Calculated properties

Within r2SCAN, La2AgAuZn4 (Amm2) is found to have an interband ε2 (0.5 eV) of 84, an interband ε2 (0.75 eV) of 57, an interband ε2 (1 eV) of 40, an interband ε2 (1.25 eV) of 26, an interband ε2 (1.5 eV) of 20 and an interband ε2 (2 eV) of 23.

Within r2SCAN, Zn3B7O13Cl boracite is found to have a mean electron mass of 0.61 electron masses.

SrAlF5 (P21/c) was studied in r2SCAN, where its bulk modulus equals 72 GPa.

Within r²SCAN+rVV10, Sc3Bi2Sb (Immm) is found to have a nearest neighbours (Sc–Sb) of 2.93 Å and a nearest neighbours (Sc–Bi) of 2.97 Å.

C11H10O2 (P21) was studied in r²SCAN+rVV10, where its distance to the next valence band equals 0.00 eV.

C38H30CuN4O4 (P-1, no. 2) was studied in r²SCAN+rVV10, where its magnetisation equals 0.016 T.

Within r2SCAN, Y3Ir2Sn4 (C2/m, no. 12) is found to have an interband ε2 (0.5 eV) of 42, an interband ε2 (0.75 eV) of 33, an interband ε2 (1 eV) of 26, an interband ε2 (1.25 eV) of 21, an interband ε2 (1.5 eV) of 19 and an interband ε2 (2 eV) of 19.

Within r2SCAN, Y3MgIr8 (R3m) is found to have a mean Bader charge (Y) of 1.75 e, a mean Bader charge (Mg) of 1.64 e and a mean Bader charge (Ir) of -0.86 e.